According to HSE06 on r2SCAN geometries, an O atom (bonded to 1 In, 1 Ga and 2 Zn; 3.10 Å from the defect) at interstitial H (charge +1; as a hydroxyl; nearest metals Ga at 2.3 Å, Ga at 2.5 Å, In at 3.2 Å, Ga at 3.4 Å and In at 3.5 Å) in InGaZnO4 quenched into the amorphous state at 270 K ps⁻¹ (remark: such values missed their lab check; a learned potential made the glass; includes a lasting rearrangement of the glass; the sign means little, as η is near 1) has a quadrupole coupling C_Q of ¹⁷O of -2.94 MHz.